Simulation summary

According to HSE06, the O_i⁰ defect in Ta4CoAl (#124) (supercell size: 24 atoms) has a DOS near EF (about ±0.4 eV) of 0.549 states/eV per atom.

According to PBEsol+D3(BJ), the Se_Sb⁰ defect in a sheet of Bi4Sb2SeTe8 (30-atom simulation cell, with respect to the elemental phases) (remark: doubtful: it includes the strain energy of another functional's geometry) has a formation enthalpy of 1.27 eV.

According to HSE06, the V_Rh⁰ defect (site 1 of 3) in Rh5Sn (#65) (rhodium-rich, 36 atoms/cell) (remark: doubtful: it includes the strain energy of another functional's geometry) has a formation enthalpy of 1.51 eV.

At the r2SCAN+rVV10 level, Cu2CoBr4 (101) (#121) (d_slab = 4.9 Å) shows a conduction band minimum below the vacuum level of 4.47 eV.

At the PBEsol level, the (110) surface of Sc4FeAl3 (P4/mmm) (9.1 Å film) shows a net spin moment of 0.05 Bohr magnetons per atom.

At the PBEsol level, LaPd2Sn2 (110) (#12) (d_slab = 13.0 Å) shows a DOS near EF (about ±0.2 eV) of 0.513 states/eV per atom.

At the PBEsol level, Pt3NiAl5 (#156) shows a volume of 16.6 Å3/atom.

According to PET-OMat-S (machine-learned potential), the S_Sn⁰ defect in PbSnS2 (#166) (32-atom simulation cell, with respect to the elemental phases) has a formation enthalpy of 2.33 eV.

At the LDA level, ZnInAl10 (C2/m) shows a reflectance at 589 nm of 90.71 %, an optical constant n at 589 nm of 1.241, an extinction coefficient κ (λ = 589 nm) of 6.958, an optical constant n at 193 nm of 0.121 and an extinction coefficient κ (λ = 193 nm) of 2.188.

At the PBEsol level, a neutral Pt-on-Sc antisite (site 2 of 2) in Sc3HfPt12 (P4/mmm) (32-atom cell, from the pure elements) shows a formation enthalpy of 4.77 eV.

According to MACE-MPA-0 (machine-learned potential), Ti4Nb3MoFe4 (#10) has a volume of 15.4 Å3/atom.

According to HSE06, the (11-20) surface of KYO2 (P63/mmc) (8.6 Å film) has an average nearest-neighbor distance of 2.295 Å, a film thickness (nucleus to nucleus) of 8.256 Å and a closest atom–atom distance of 2.126 Å.

At the HSE12 level, AuAg4In (Cmmm) shows a DOS near EF (about ±0.2 eV) of 0.236 states/eV per atom.

According to MACE-MPA-0 (machine-learned potential), a neutral Si vacancy (next to 2 Ir, 5 Ni and 6 Si) in IrNi3Si4 (R3) (32-atom cell, from the pure elements) has a formation enthalpy of 0.29 eV.

At the HSE06 level, AgAl3 (#59) shows a DOS near EF (about ±0.2 eV) of 0.226 states/eV per atom.

According to PBEsol, KMnSbI6 (11-20) (#149) (d_slab = 15.1 Å) has a net spin moment of 0.56 Bohr magnetons per atom.

At the SCAN level, the V_S⁰ defect (site 2 of 5) in NbW3S5Se3 (#156) (supercell size: 36 atoms) shows a DOS near EF (about ±0.4 eV) of 0.221 states/eV per atom.

At the r2SCAN+rVV10 level, a neutral H interstitial in BaNi4Ga6 (P-6m2) (33-atom cell, from the pure elements) (remark: doubtful: a label or description may not fit the structure that was computed) shows a formation enthalpy of 0.03 eV.

At the r2SCAN+rVV10 level, vanadium on the Ta site (site 1 of 2) in MnTa2S4Se2 (#156) (1-in-8 replacement) (remark: not the ground state) shows a max. atomic spin moment ms of 3.359 μ_B.

According to LDA, Hf6InN (11-20) (#148) (d_slab = 12.6 Å) (remark: doubtful: it includes the strain energy of another functional's geometry) has an E_surf of 2.12 J/m^2.

According to PBEsol, Sr2Pd2Bi3 (#12) has a heat of formation of -0.60 eV/atom.

At the PBEsol level, the V_Cu⁰ defect (site 4 of 5) in NiAgCu5 (#107) (35-atom simulation cell, with respect to the elemental phases) shows a formation enthalpy of 1.06 eV.

At the HSE06 level, Ir substituting for Si in orthorhombic SiS2 (Ibam) (1 in 16) (remark: doubtful: it includes the strain energy of another functional's geometry) shows a substitution energy of 3.31 eV.

At the LDA level, the F_B defect in AlB2-type ScB2 (1-in-16 replacement) shows a DOS near EF (about ±0.4 eV) of 0.300 states/eV per atom.